Simulation summary

bare Mo(110), surface Mo atom (bonded to H and 10 Mo, and to C and Hf of the adsorbate; 0.2 Å above the adsorbate-free surface's top heavy atom) beside reacted Hf(MeCp)2Me(OMe) (rearranged), coverage 0.65 per nm²
functional: PBEsol ΔSCF on r²SCAN+rVV10 geometries
remark: its lab check passed, but had no case like this; other products may be lower
Mo 3d5/2 binding energy (referenced to the Fermi level, calibrated to one measured line): 227.75 eV
Mo 3d5/2 CLS relative to the substrate component: -0.15 eV

amorphous InZnO_x (In/Zn = 1/2), O atom (bonded to 1 In and 3 Zn; to 2 In and 2 Zn without the defect; 1.75 Å from the defect) at interstitial H (charge -1; as a hydroxyl; nearest metals Zn at 2.4 Å, Zn at 2.4 Å, In at 2.6 Å, In at 2.7 Å and Zn at 2.7 Å)
functional: LAK on r²SCAN geometries
remark: such values missed their lab check; a learned potential made the glass; it may ionize in a larger cell; metals trap two of the electrons, and in HSE06 such forms are almost never as stable as charge +1; includes a lasting rearrangement of the glass
C_Q (e²qQ/h) of ¹⁷O: 1.11 MHz

monoclinic Ga2O3, iron substituting for gallium complexed with lithium substituting for gallium, most stable geometry for each charge state
functional: DD-r²SCAN
remark: the supercell may bias an open shell's anisotropy; not checked against measurements
minimum eigenvalue of the elastic dipole tensor P(q = -2), electron chemical potential at the VBM (positive for a defect that expands the host): 5.7 eV
middle eigenvalue of the elastic dipole tensor, charge state -2, EF at the valence band maximum (positive for lattice expansion): 6.3 eV
largest eigenvalue of the defect force-dipole tensor at charge -2, with the Fermi level at the valence band edge (positive when the defect expands the lattice): 7.6 eV

the reaction RuCl4* → RuCl3* + Cl* on Al-terminated RuAl(100) precovered with 5.6 Cl per nm², 1.07 nm² cell
functional: rev-vdW-DF2
remark: the barrier may be too high, as the path starts above the reactants' lowest state; the layer rearranges into a higher form than its reference, and a lower one may exist; the search may have missed a lower arrangement of the layer
Ru–Cl distance in the transition state, breaking bond: 3.31 Å
magnitude of the TS imaginary frequency with the slab atoms held fixed: 51 1/cm
net Bader charge on the adsorbate in the activated complex: -2.52 e
ZPE correction to Ea,fwd: -0.02 eV

H-transfer step from adsorbed BHCl2 to the Rh(100) surface, BHCl2* → BCl2* + H*
functional: optB88-vdW//rev-vdW-DF2
remark: the same calculation in rev-vdW-DF2 missed its lab check; the saddle is mainly another motion than the bond's breaking; further bonds break past the saddle
reaction barrier measured from the adsorbed reactant: 0.00 eV
transition-state energy relative to the gas-phase reactant: -1.86 eV

monoclinic ZrO2 (P21/c), Pd on Zr's site, net spin 0 μB at charge 0 and 1 μB at charge -1
functional: hybrid DFT (HSE06)
charge-state transition level (0/−) referenced to the VBM: 2.27 eV
charge-state transition level (0/−) under the CBM: 3.02 eV

H_O-doped Zn2SnO4 (P4122) at 3.12% site fraction, 1.5×10²¹ H/cm³, neutral dopants in a periodic cell, adjacent to 3 Zn and 1 Sn, pure-host r2SCAN lattice, point group 1 at the site, spin-orbit coupling excluded
functional: TASK on r²SCAN geometries
remark: not checked against measurements
free-electron count per dopant: 1

CdTe, ruthenium substituting for cadmium
functional: r²SCAN+rVV10
Ru–Te nearest-neighbour bond length for charge +2: 2.56 Å
ruthenium displacement from the lattice site in the +2 charge state: 0.08 Å
Ru–Te nearest-neighbour bond length for charge +1: 2.59 Å
ruthenium displacement from the lattice site in the +1 charge state: 0.07 Å
Ru–Te nearest-neighbour bond length for charge 0: 2.61 Å
ruthenium displacement from the lattice site in the 0 charge state: 0.02 Å